Simulation summary

With DFT (LDA), we obtain for MgPb₄Te₂S₂Se (C2/m, #12) (remark: doubtful: the cell and its end members may not have kept one structure) an energy of mixing from MgPb4S4Se and MgPb4Te4Se in the C2/m structure of 29.79 meV/atom.